Calculated properties

Calculations on CdZnTe₂ (space group P3m1) ((0001) plane strained biaxially by +3%, remaining dimensions unchanged) with PBEsol yield a mean nearest-neighbour distance of 2.718 Å, a smallest first-neighbour distance of tellurium of 2.660 Å and a longest center-to-vertex distance in the Te coordination polyhedron of 2.831 Å.
Calculations on Zr₃N (space group P6₃22) (at the lattice parameters of Zr₃C) with PBE yield a mean nearest-neighbour distance of 2.292 Å and an average distance from the N site to its 6 nearest neighbors of 2.292 Å.
With PBE+D3(BJ), we obtain for ZrPtS₄ (space group P2/m) ((100) plane strained biaxially by -4.5%, remaining dimensions unchanged) a mean nearest-neighbour distance of 2.432 Å, a smallest first-neighbour distance of platinum of 2.399 Å and a longest center-to-vertex distance in the Pt coordination polyhedron of 2.443 Å.
With PBEsol, we obtain for TaVO₅ (space group Pm) (at the lattice parameters of TaNbO₅) a mean nearest-neighbour distance of 1.862 Å and an average distance from the V site to its 6 nearest neighbors of 1.979 Å.
With PBE, we obtain for Sn₂SeTe (space group R3̄m) (+4.5% shear, axes [11̄00] and [0001]) a mean nearest-neighbour distance of 3.014 Å, a smallest first-neighbour distance of tellurium of 3.127 Å and a longest center-to-vertex distance in the Te coordination polyhedron of 3.215 Å.
With rev-vdW-DF2, we obtain for PbTiCl₆ (space group R3) ((0001) plane strained biaxially by +3%, remaining dimensions unchanged) a mean nearest-neighbour distance of 2.423 Å, a smallest first-neighbour distance of chlorine of 2.334 Å and a longest center-to-vertex distance in the Cl coordination polyhedron of 2.398 Å.
With r2SCAN, we obtain for GeSiO₄ (space group F4̄3m) (at the lattice parameters of SnSiO₄) a mean nearest-neighbour distance of 1.714 Å and an average distance from the Ge site to its 4 nearest neighbors of 1.821 Å.
Calculations on a sheet of CuAlTe2 (+1.5% uniaxial strain in its plane, at right angles to a shortest lattice vector) with PBEsol yield a mean nearest-neighbour distance of 2.651 Å, a thickness between the outermost atoms of 3.405 Å, a smallest first-neighbour distance of aluminum of 2.650 Å, a longest center-to-vertex distance in the Al coordination polyhedron of 2.881 Å and a lateral strain ε_lat (in-plane) of 0.004 %.
With PBE, we obtain for Ni₄HCl (space group P1̄) (at the lattice parameters of V₄HCl) a mean nearest-neighbour distance of 2.063 Å and a first-shell ⟨d⟩ at the Ni site of 2.487 Å.
Calculations on inverse Heusler Mn2CoAl (space group F-43m) (+2.4% biaxial strain in the (001) plane, other dimensions held) with PBEsol (remark: doubtful) yield a mean nearest-neighbour distance of 2.484 Å, a smallest first-neighbour distance of manganese of 2.484 Å and a longest center-to-vertex distance in the Mn coordination polyhedron of 2.484 Å.
With PBE, we obtain for AlSc₂N₃ (space group Immm) (+1% strain along [001], no Poisson relaxation) a mean nearest-neighbour distance of 2.150 Å, a smallest first-neighbour distance of scandium of 2.185 Å and a longest center-to-vertex distance in the Sc coordination polyhedron of 2.272 Å.
Calculations on a sheet of GeBiInTe₄ (biaxially strained in plane by +0.5%) with PBE yield a mean nearest-neighbour distance of 3.000 Å, a thickness between the outermost atoms of 10.70 Å, a smallest first-neighbour distance of germanium of 3.015 Å and a longest center-to-vertex distance in the Ge coordination polyhedron of 3.017 Å.